First-principles data

Within MACE-MPA-0 (machine-learned potential), trigonal Cd2SSe (space group #156) (17% unlike-species pairs, P3m1 ordering) is found to have a total energy with respect to the P3m1 configuration with 33% unlike-atom pairs of -0.662 meV atom⁻¹.
Within r²SCAN, Ga3PAs2 (space group P3m1) (P3m1 order with 17% unlike pairs) (remark: doubtful: it includes the strain energy of another functional's geometry) is found to have a total energy with respect to the P3m1 configuration with 33% unlike-atom pairs of -0.105 meV atom⁻¹.
NaBiTeSe (space group P3m1) (P3m1 order with 67% unlike pairs) was studied in MACE-MPA-0 (machine-learned potential), where its total energy with respect to the P3m1 configuration with 33% unlike-atom pairs equals -16.70 meV atom⁻¹.
trigonal indium aluminum antimonide InAlSb2 (space group #156) (17% unlike-species pairs, P3m1 ordering) was studied in revTPSS (remark: doubtful: it includes the strain energy of another functional's geometry), where its total energy with respect to the P3m1 configuration with 33% unlike-atom pairs equals 0.838 meV atom⁻¹.
trigonal magnesium zinc oxide MgZnO2 (space group #156) (17% unlike-species pairs, P3m1 ordering) was studied in GGA-PBEsol, where its total energy with respect to the P3m1 configuration with 33% unlike-atom pairs equals 2.130 meV atom⁻¹.
Ga2AlN3 (space group P3m1) (P3m1 order with 17% unlike pairs) was studied in WC, where its total energy with respect to the P3m1 configuration with 33% unlike-atom pairs equals 0.057 meV atom⁻¹.
trigonal gallium aluminum indium phosphide GaAlInP3 (space group #156) (50% unlike-species pairs, P3m1 ordering) was studied in r²SCAN, where its total energy with respect to the P3m1 configuration with 33% unlike-atom pairs equals -8.692 meV atom⁻¹.
Within GGA-PBE, trigonal gallium aluminum nitride GaAlN2 (space group #156) (17% unlike-species pairs, P3m1 ordering) is found to have a total energy with respect to the P3m1 configuration with 33% unlike-atom pairs of -0.877 meV atom⁻¹.
trigonal magnesium mercury zinc telluride MgHgZnTe3 (space group #156) (50% unlike-species pairs, P3m1 ordering) was studied in AM05 (remark: doubtful: it includes the strain energy of another functional's geometry), where its total energy with respect to the P3m1 configuration with 33% unlike-atom pairs equals 0.367 meV atom⁻¹.
Cd3Se2Te (space group P3m1) (P3m1 order with 17% unlike pairs) was studied in bond-order (force field), where its total energy with respect to the P3m1 configuration with 33% unlike-atom pairs equals 0.026 meV atom⁻¹.
Within r2SCAN+rVV10, In3P2As (space group P3m1) (P3m1 order with 17% unlike pairs) (remark: doubtful: it includes the strain energy of another functional's geometry) is found to have a total energy with respect to the P3m1 configuration with 33% unlike-atom pairs of -0.321 meV atom⁻¹.